Simulation summary

r2SCAN+rVV10 predicts that Th5GeSe4 (space group Immm) has an E_form of -1.61 eV/atom. r2SCAN predicts that Tb2Ni3Si5 (space group No. 72) has an E_form of -0.82 eV/atom. r2SCAN+U gives double perovskite Sr2CuIrO6 an E_form of -1.90 eV/atom. r2SCAN predicts that YSc5Se6 (space group C2/m) has an E_form of -1.83 eV/atom.